Computed values

polar-face SiO2/4H-SiC structure with one Si atom near the interface replaced by C, 2.3 Å into amorphous SiO2 from interface 2 (C face, (000-1), of 4H-SiC), site bonded to 4 O / HISS (remark: one site in one model; includes a wider rearrangement of the stack; involves a charge that breaks a bond of the interface's own; not converged with the cell's size; the same calculation in HSE06 missed its lab check) / effective correlation energy U (charge 0) 3.25 eV / effective correlation energy U (charge -1) -0.36 eV